Computed values

At the hybrid DFT (HSE06) level, the $\mathrm{Li_{Zn}}$-$\mathrm{N_{O}}$ complex in zinc oxide (ZnO) (charge -1, spin 1/2, about C3v symmetry, nucleus: Zn with 4 O at 1.97 to 2.00 Å, 2.99 Å from the atom with the most spin) (remark: the isotropic part lacks core polarization) shows an isotropic hyperfine coupling constant of ⁶⁷Zn of -4.50 MHz and a ⁶⁷Zn anisotropic hyperfine constant b (A∥ = a + 2b) of 0.31 MHz.